Computed values

| compound | system | functional | remark | result |
|---|---|---|---|---|
| gas-phase dissociation GaCl2(dmp) → GaCl2 + dmp | dmp: 3-dimethylaminopropyl | B2GP-PLYP-D3(BJ)//ωB97X-D3(BJ) | not checked against measurements | bond dissociation energy at 0 K 4.26 eV |
| freestanding (01-12)-oriented α-Ga2O3 (corundum structure, R-3c) film 3 cation layers thick | indices in the a, b, c = 5.0, 5.0, 13.4 Å setting, adsorbate-free | r2SCAN+rVV10 | not checked against measurements | polar displacement of the cations relative to the anions in the film's middle (in-plane magnitude) 0.041 Å; polar displacement of the cations relative to the anions in the film's middle (out-of-plane magnitude) 0.020 Å |
| H interstitial in amorphous In-Zn-O (In:Zn = 1:2) | site average, E_F at the conduction-band edge, referenced to ½H2 | HISS | a learned potential made the glass; not checked against measurements | formation energy (charge +1) -0.69 eV |
| TiI4(ads) → TiI3(ads) + I(ads) on Al-terminated Al3Ti(110) | - | r2SCAN+rVV10//rev-vdW-DF2 | the same calculation in rev-vdW-DF2 missed its lab check; may include the slab's own magnetism | activation barrier from the adsorbed reactant 0.04 eV; energy of the transition state relative to the gas-phase reactant -2.63 eV |